compound, symmetry, case, theory, result, measured
MgSiO3, "R32, rhombohedral", -, DFT-r2SCAN, ρ_calc 3.86 g/cm3; energy relative to competing phases 216 meV atom⁻¹; cohesive energy of the solid 5.83 eV atom⁻¹, MgSiO3 (phase not stated): density 3.19 g/cm³ (monoclinic)
CdGa2ZrO6, "C2/c, monoclinic", -, DFT-r2SCAN, ρ_calc 5.74 g/cm3; cohesive energy of the solid 5.33 eV atom⁻¹, -
Nb4Fe7Ge, P-3m1, -, DFT-r2SCAN, ρ_calc 8.39 g/cm3; energy relative to competing phases 11 meV atom⁻¹; cohesive energy of the solid 5.32 eV atom⁻¹; N(EF) 0.97 per eV per atom, -
Ir2Si3, "Cmc21, orthorhombic", -, DFT-r2SCAN, ρ_calc 10.83 g/cm3; energy relative to competing phases 187 meV atom⁻¹; cohesive energy of the solid 6.15 eV atom⁻¹; N(EF) 0.17 per eV per atom, -
Ca2YFeO5, "P63/mmc, hexagonal", -, DFT-r2SCAN, ρ_calc 4.18 g/cm3; cohesive energy of the solid 5.92 eV atom⁻¹, -
BaCaGe, "Pnma, orthorhombic", -, DFT-r2SCAN, ρ_calc 4.15 g/cm3; cohesive energy of the solid 3.38 eV atom⁻¹, -
TiIrF5, "C2/m, monoclinic", -, r2SCAN+U, ρ_calc 5.53 g/cm3; energy relative to competing phases 75 meV atom⁻¹, -
Ca3S4, "P2/m, monoclinic", ISPIN = 1, r2SCAN+rVV10, ρ_calc 2.62 g/cm3; cohesive energy of the solid 4.72 eV atom⁻¹, -
CrFe3As3, "C2/m, monoclinic", -, r2SCAN+rVV10, ρ_calc 7.23 g/cm3; energy relative to competing phases 97 meV atom⁻¹; cohesive energy of the solid 4.06 eV atom⁻¹; N(EF) 0.48 per eV per atom, -
Mo2O3, "R-3c, rhombohedral", -, r2SCAN+U, ρ_calc 6.74 g/cm3; energy relative to competing phases 84 meV atom⁻¹, -
BaLa5Ga3, Pnma, -, DFT-r2SCAN, ρ_calc 5.88 g/cm3; energy relative to competing phases 32 meV atom⁻¹; cohesive energy of the solid 3.82 eV atom⁻¹; N(EF) 0.35 per eV per atom, -
Ga2S9, "Aea2, orthorhombic", -, r2SCAN+rVV10, ρ_calc 2.59 g/cm3; cohesive energy of the solid 3.38 eV atom⁻¹, -
InAsO4, P2/c, no spin, r2SCAN+rVV10, ρ_calc 6.59 g/cm3; cohesive energy of the solid 4.46 eV atom⁻¹, -
Cd4AlPTe4, Cm, -, r2SCAN+rVV10, ρ_calc 5.45 g/cm3; energy relative to competing phases 83 meV atom⁻¹; cohesive energy of the solid 2.74 eV atom⁻¹, -
HfO(CO3), "P-62m, hexagonal", -, r2SCAN+rVV10, ρ_calc 5.13 g/cm3; energy relative to competing phases 135 meV atom⁻¹; cohesive energy of the solid 6.79 eV atom⁻¹, -
CuIn3Si2, "P63/mmc, hexagonal", -, DFT-r2SCAN, ρ_calc 5.49 g/cm3; energy relative to competing phases 228 meV atom⁻¹; cohesive energy of the solid 3.22 eV atom⁻¹; N(EF) 0.41 per eV per atom, -